DFT results

[Ta(C$_{6}$H$_{4}$O$_{2}$)(OH)$_{3}$(H$_{2}$O)] in aqueous solution, distorted octahedral, singlet, ligand bound by 2 phenolic O; ligand, in any protonation state: catecholate / ωB97M-V/SMD//B3LYP-D4 with no outer waters / lowest Wiberg bond order from Ta to the ligand's phenolic O 0.65 / highest Wiberg bond order from Ta to the ligand's phenolic O 0.70 / lowest Wiberg bond order from Ta to hydroxide 0.91 / highest Wiberg bond order from Ta to hydroxide 0.93 / Wiberg bond order from Ta to water 0.28